Simulation summary

Crystal; Symmetry; System; Theory; Remark; Result; experiment
Y₂Lu₂Ba₃O₉; #146; -; r2SCAN; -; volume 16.6 Å³ per atom; -
InI₃; #147; temperature: 300; PET-MAD, anharmonic (SCPH), static frequency at 300 K, on a structure that the potential relaxed and DFT didn't; -; static frequency of the lowest optical mode at Γ at 300 K by SCPH in a learned potential 18 cm⁻¹; -
CdZnSb4; P212121; -; r2SCAN+rVV10; -; "lattice thermal conductivity along a at 300 K by the Boltzmann equation in r2SCAN 3.48 W/(m K); lattice thermal conductivity along b at 300 K by the Boltzmann equation in r2SCAN 3.52 W/(m K); lattice thermal conductivity along c at 300 K by the Boltzmann equation in r2SCAN 2.76 W/(m K); free path beyond which half of the heat is carried at 300 K by the Boltzmann equation in r2SCAN 165.4 nm; mean lattice thermal conductivity with one isotope of each element at 300 K by the Boltzmann equation in r2SCAN 3.29 W/(m K); share of the heat-carrying phonons' scattering that is by four-phonon collisions at 300 K by the Boltzmann equation in r2SCAN 11.4 %"; -
VMg₃O₄; #139; -; r2SCAN+U; -; "shear modulus 128 GPa; Young's modulus 307 GPa"; -
W₂ScC₃; #194; (101̄2) surface plane; r2SCAN; -; work function 4.67 eV; -
Li₂ZnAl₂C₅N₁₀; #20; (310) surface plane; r2SCAN; may be polar; surface energy 0.70 J/m²; -
Zn₂Li₄P₂S; #164; -; r2SCAN+D4; -; bulk modulus 57 GPa; -
ZnZrPN; #156; -; r2SCANh; -; energy of formation -1.00 eV per atom; -
Sc₄SbSeBr₄; #10; (001) surface plane; r2SCAN; -; surface energy 0.02 J/m²; -
TaBP₂O₉; #120; (111) surface plane; r2SCAN; may be polar; surface energy 1.54 J/m²; -
Hf₆C₃N₄; #146; -; r2SCAN; -; energy of formation -1.36 eV per atom; -
RhAsSe; #29; -; HSE06; -; computed band gap 1.49 eV; -
SrLiPO₄; #159; -; r2SCAN; -; static permittivity 7.1; -
Zn₉Cu₂Ba; #141; (211) surface plane; r2SCAN; -; surface energy 1.10 J/m²; -
Ga₄ZnS₇; #5; -; r2SCAN; -; volume 21.3 Å³ per atom; -
Ge4Te3Se; R-3m; -; HSE06; -; computed band gap 0.27 eV; -
Pd₃Ba₄Si₁₆As₄; #218; -; r2SCAN; -; computed band gap 0.24 eV; -
ordered Sn₀.₂Ge₀.₈Te; #160; -; HSE06+D3; -; net moment 0.00 μB per atom; -
Cu₂SCl; #122; -; r2SCAN, for the best-conducting or the mean polarisation; -; energy of the lowest plasmon for the best-conducting or the mean polarisation 1.91 eV; -
Ag₅Ti₂C; #164; -; r2SCAN; -; "shear modulus 42 GPa; Young's modulus 111 GPa"; -
Ti₂La₃Ge₂Si₂N₁₁; #106; -; HSE06, on the structure from r2SCAN; -; electronic permittivity in HSE06 5.57; -
VZrPbNaO₆; #160; -; r2SCAN; -; electronic permittivity by r2SCAN 5.71; -
MnMg₃O₄; #166; temperature: 300; r2SCAN+U; without scattering by spins; "lattice thermal conductivity in its best direction at 300 K by the Boltzmann equation in r2SCAN+U 18.58 W/(m K); mean lattice thermal conductivity with one isotope of each element at 300 K by the Boltzmann equation in r2SCAN+U 17.09 W/(m K); lattice thermal conductivity along a at 300 K by the Boltzmann equation in r2SCAN+U 18.58 W/(m K); lattice thermal conductivity along b at 300 K by the Boltzmann equation in r2SCAN+U 18.58 W/(m K); lattice thermal conductivity along c at 300 K by the Boltzmann equation in r2SCAN+U 12.01 W/(m K)"; -
BiSiTe₃; #148; -; r2SCAN+rVV10; -; volume 33.6 Å³ per atom; -
AlN; F-43m; temperature: 300; r2SCAN+rVV10; -; "lattice thermal conductivity in its best direction at 300 K by the Boltzmann equation in r2SCAN 321.45 W/(m K); mean lattice thermal conductivity with one isotope of each element at 300 K by the Boltzmann equation in r2SCAN 321.80 W/(m K); share of the heat-carrying phonons' scattering that is by four-phonon collisions at 300 K by the Boltzmann equation in r2SCAN 2.0 %; free path beyond which half of the heat is carried at 300 K by the Boltzmann equation in r2SCAN 173.5 nm; lattice thermal conductivity along a at 300 K by the Boltzmann equation in r2SCAN 321.45 W/(m K); lattice thermal conductivity along b at 300 K by the Boltzmann equation in r2SCAN 321.45 W/(m K)"; AlN (P63mc): thermal conductivity = 180 W/(m K) (substrate ceramic)
Zn₄BiSb₇O₁₆; #6; -; r2SCAN+rVV10; -; Young's modulus 38 GPa; -
Be2B2O5; C2; temperature: 300; r2SCAN; -; "lattice thermal conductivity in its best direction at 300 K by the Boltzmann equation in r2SCAN 76.23 W/(m K); mean lattice thermal conductivity with one isotope of each element at 300 K by the Boltzmann equation in r2SCAN 60.60 W/(m K); share of the heat-carrying phonons' scattering that is by four-phonon collisions at 300 K by the Boltzmann equation in r2SCAN 3.0 %; free path beyond which half of the heat is carried at 300 K by the Boltzmann equation in r2SCAN 75.8 nm; lattice thermal conductivity along a at 300 K by the Boltzmann equation in r2SCAN 62.98 W/(m K); lattice thermal conductivity along b at 300 K by the Boltzmann equation in r2SCAN 57.05 W/(m K)"; -
SnTiAlLaO₆; #146; (022̄1) surface plane; r2SCAN; -; surface energy 1.00 J/m²; -
WCuBa₂O₆; #139; temperature: 300; HSE06; without scattering by spins; "lattice thermal conductivity in its best direction at 300 K by the Boltzmann equation in HSE06 5.43 W/(m K); mean lattice thermal conductivity with one isotope of each element at 300 K by the Boltzmann equation in HSE06 4.63 W/(m K); lattice thermal conductivity along a at 300 K by the Boltzmann equation in HSE06 5.43 W/(m K); lattice thermal conductivity along b at 300 K by the Boltzmann equation in HSE06 5.43 W/(m K); lattice thermal conductivity along c at 300 K by the Boltzmann equation in HSE06 2.99 W/(m K)"; -
AuScSi; #216; temperature: 300; Boltzmann equation in PET-MAD, on a structure that the potential relaxed and DFT didn't; -; "share of the lattice thermal conductivity that is tunnelling between modes at 300 K by the Boltzmann equation in a learned potential 1.31 %; share of the heat-carrying phonons' scattering that is by four-phonon collisions at 300 K by the Boltzmann equation in a learned potential 13.9 %; free path beyond which half of the heat is carried at 300 K by the Boltzmann equation in a learned potential 117.3 nm; lattice thermal conductivity along a at 300 K by the Boltzmann equation in a learned potential 11.99 W/(m K); lattice thermal conductivity along b at 300 K by the Boltzmann equation in a learned potential 11.99 W/(m K); lattice thermal conductivity along c at 300 K by the Boltzmann equation in a learned potential 11.99 W/(m K)"; -
Cd₄SbPI₂; #7; temperature: 300; Boltzmann equation in PET-MAD, on a structure that the potential relaxed and DFT didn't; -; mean width of the phonons, as a share of their frequency, at 300 K by the Boltzmann equation in a learned potential 18.40 %; -
orpiment (As₂S₃); -; -; HSE06; -; computed band gap 2.72 eV; band gap = 2.6 eV (monoclinic)